[r2SCAN+rVV10] a single Fe adatom on Mo(110): distance to the nearest Mo atom (at its lowest site) = 2.44 Å, height above the clean surface's outermost atom (at its lowest site) = 1.84 Å, Bader charge (at its lowest site) = -0.06 e, magnitude of its Hirshfeld spin moment (at its lowest site) = 3.01 μB